First-principles data

Crystal	System	Theory	Remark	Result
amorphous SiO2 with 4.1 F per nm²	C atom (in C4H8O; bonded to 2 H and 2 C; one of 2 alike) of reacted butanal (inserted into a surface Si-O bond), coverage 0.69 per nm²	HSE06 ΔSCF on r2SCAN+rVV10 geometries	its lab check passed, but had no case like this; one small patch, and a learned potential made the glass; the surface is metastable, as it has a lower form; other products may be lower	BE(C 1s) relative to E<sub>vac</sub> of the surface prior to adsorption (single-line experimental calibration) 290.39 eV
amorphous InGaZnO<sub>4</sub> quenched at 3 K/ps	O atom (bonded to 2 In and 1 Ga; 3.75 Å from the defect) at an O vacancy (charge 0; the missing O was bonded to 1 In, 1 Ga and 2 Zn; nearest metals Ga at 1.7 Å, Zn at 1.7 Å, In at 2.6 Å, Zn at 2.8 Å and Ga at 3.7 Å)	LAK on r2SCAN geometries	such values missed their lab check; a learned potential made the glass; the sign means little, as η is near 1	¹⁷O NMR quadrupolar coupling parameter C_Q -2.74 MHz